First-principles data

| formula | symmetry | system | functional | remark | result |
|---|---|---|---|---|---|
| tetragonal PbZr₃O₈ | I4̄2m | at 300 kelvin | r2SCAN meta-GGA | - | κL,a 2.3 W/(m K); lattice thermal conductivity κl in the b direction 2.3 W/(m K); c-axis phonon thermal conductivity kph 1.6 W/(m K) |
| monoclinic Cu₂MgSiSeS₃ | Cm | at 600 kelvin | r2SCAN meta-GGA | - | κL,a 2.5 W/(m K); lattice thermal conductivity κl in the b direction 2.7 W/(m K); c-axis phonon thermal conductivity kph 2.4 W/(m K) |
| orthorhombic ErAsSe | Pnma | at 300 kelvin | r2SCAN meta-GGA | metallic, and in good metals electrons carry most of the heat; the lattice part leaves out scattering by electrons, so may be too high | κL,a 2.4 W/(m K); lattice thermal conductivity κl in the b direction 7.7 W/(m K); c-axis phonon thermal conductivity kph 6.8 W/(m K) |
| orthorhombic trilithium vanadate | Pmn2₁ | at 300 kelvin | r2SCAN meta-GGA | - | κL,a 17 W/(m K); lattice thermal conductivity κl in the b direction 13 W/(m K); c-axis phonon thermal conductivity kph 19 W/(m K) |
| κ-gallium sesquioxide | - | at 600 kelvin | r2SCAN meta-GGA | - | κL,a 2.4 W/(m K); lattice thermal conductivity κl in the b direction 2.0 W/(m K); c-axis phonon thermal conductivity kph 1.6 W/(m K) |
| Sr2HoRuO6 | P21/c | at 300 K | r2SCAN meta-GGA | - | κL,a 3.2 W/(m K); lattice thermal conductivity κl in the b direction 3.2 W/(m K); c-axis phonon thermal conductivity kph 3.3 W/(m K) |
| orthorhombic Li₂PdP₂O₇ | Imma | at 300 kelvin | r2SCAN meta-GGA | - | κL,a 4.6 W/(m K); lattice thermal conductivity κl in the b direction 7.0 W/(m K); c-axis phonon thermal conductivity kph 3.5 W/(m K) |
| tetragonal BaLa₂PdO₅ | P4/mbm | at 600 kelvin | r2SCAN meta-GGA | - | κL,a 1.5 W/(m K); lattice thermal conductivity κl in the b direction 1.5 W/(m K); c-axis phonon thermal conductivity kph 1.6 W/(m K) |
| monoclinic diyttrium tritelluride | C2/m | at 600 kelvin | r²SCAN+rVV10 | - | lattice thermal conductivity κL 1.6 W/(m K); κL (isotopically pure) 1.6 W/(m K); lattice thermal conductivity at a grain size of 100 nm 1.2 W/(m K); lattice thermal diffusivity (D_lat) 1.4 mm²/s; constant-volume heat capacity 1.19 MJ/(m³ K); specific-heat-weighted anharmonic phonon linewidth in percent of frequency 2.4 |
| monoclinic CaBi₂O₄ | C2/m | at 300 kelvin | r2SCAN meta-GGA | - | lattice thermal conductivity κL 3.7 W/(m K); κL (isotopically pure) 3.7 W/(m K); lattice thermal conductivity at a grain size of 100 nm 2.9 W/(m K); lattice thermal diffusivity (D_lat) 1.8 mm²/s; constant-volume heat capacity 2.03 MJ/(m³ K); specific-heat-weighted anharmonic phonon linewidth in percent of frequency 3.6 |
| Sc4SbN3 | P63/mmc | at 300 K | r2SCAN meta-GGA | metallic, and in good metals electrons carry most of the heat; the lattice part leaves out scattering by electrons, so may be too high | κL,a 13 W/(m K); lattice thermal conductivity κl in the b direction 13 W/(m K); c-axis phonon thermal conductivity kph 4.9 W/(m K) |
| SrCrF4 | I4/mcm | at 300 K | r²SCAN+U | - | κL,a 3.8 W/(m K); lattice thermal conductivity κl in the b direction 3.8 W/(m K); c-axis phonon thermal conductivity kph 4.1 W/(m K) |